Computed values

* Bi<sub>2</sub>Sb<sub>2</sub>S<sub>3</sub>Te<sub>3</sub> [Cm]: PBE+D3(BJ) mean nearest-neighbor distance d<sub>NN</sub>(Sb) 2.683 angstrom